rev-vdW-DF2 run on orthorhombic AlBiGaN [Pmn2_1], under biaxial strain of +3.6% in the (010) plane finished: theoretical bandgap = 0.0 eV
rVV10 run on tetragonal Mg2SiTe4 [I-42m] finished: theoretical bandgap = 1.3 eV
r2SCAN-L run on YAu2Zn5 [Immm], +1.5% biaxial strain in the (001) plane finished: theoretical bandgap = 0.0 eV
GGA-PBEsol run on tetragonal AlGaSSe2 [P4_3] finished: theoretical bandgap = 2.1 eV
HLE17 run on tetragonal InMg4Pd3 [P4/mmm], -1.2% strain applied along the [001] axis finished: theoretical bandgap = 0.0 eV
vdW-DF2 run on tetragonal Ag2Au4Y [I4/mmm], under biaxial strain of -2% in the (001) plane finished: theoretical bandgap = 0.0 eV
LDA run on orthorhombic AsNiZr [Cmcm], under biaxial strain of -0.8% in the (001) plane finished: theoretical bandgap = 0.0 eV
HSE06 run on monoclinic BiGeScSe2Y3 [Pm] finished: theoretical bandgap = 0.0 eV
vdW-DF3-opt2 run on HgS [P42/mnm] finished: theoretical bandgap = 0.0 eV; vs experimental value: HgS (P3121): band gap = 2.0 eV (red form)
r²SCAN run on Nb2Au3 [I4/mmm] finished: theoretical bandgap = 0.0 eV
HSE06 run on monoclinic CaSe2 [C2/c] finished: theoretical bandgap = 1.2 eV
HSE06 run on hexagonal CsLa2O4Rb [P-6m2] finished: theoretical bandgap = 4.4 eV
HSE06+D3(BJ) run on triclinic C2H18ZnN2O12S2 [P-1], under 1 GPa pressure finished: theoretical bandgap = 7.4 eV
SOGGA run on monoclinic Ag6InNi3Sb [Cm], +0.5% strain applied along the [010] axis finished: theoretical bandgap = 0.0 eV
SG4 run on AgLi2AsTe4 [I-42m], on the lattice of AgCu2AsTe4 (remark: doubtful: the gap is so narrow that the bands may be crossed or inverted) finished: theoretical bandgap = 0.1 eV
sX-LDA run on hcp Cu [P63/mmc], +1.5% biaxial strain in the (0001) plane finished: theoretical bandgap = 0.0 eV; vs experimental value: unstrained Cu (phase not stated): band gap = 0 eV (a metal, no gap)